single Mo adatom at a close-packed step on Mo(110) with Co in every other edge site / PBEsol (remark: the added element's arrangement is assumed) / energy change on moving from the terrace to the foot of the step -0.578 eV
a single Mo adatom at a B step (with a triangular microfacet) of Cu(111) / r2SCAN+rVV10 (remark: the adatom is metastable, as it's lower once it enters or rearranges the surface) / energy change on moving from the terrace to the foot of the step -0.810 eV
a single Cu adatom at an A step (with a square microfacet) of Ir(111) / r2SCAN+rVV10 / energy change on moving from the terrace to the foot of the step -0.995 eV
lone Ru adatom at a B step of Ru(0001) whose edge carries Sn in every third site, the step having a triangular microfacet / RPBE (remark: functionals disagree on its spin; the added element's arrangement is assumed) / energy change on moving from the terrace to the foot of the step -0.386 eV
adsorbed Co monomer at a type-B step (triangular microfacet) on Rh(111) / r2SCAN+rVV10 (remark: the slab's magnetism may be an artefact) / energy change on moving from the terrace to the foot of the step -0.800 eV
isolated platinum adatom at an A step on Pt(111) / RPBE / energy change on moving from the terrace to the foot of the step -0.893 eV
isolated aluminum adatom at a B step on Al(111) / r2SCAN+rVV10 / energy change on moving from the terrace to the foot of the step -0.714 eV
a single Ir adatom at an A step (with a square microfacet) of Co(0001) / r2SCAN+rVV10 / energy change on moving from the terrace to the foot of the step -0.944 eV